Simulation summary

When VPtS2Se2 in P3m1, trigonal is calculated with PBE+D3(BJ), the average volume per atom is 19 Å³/atom.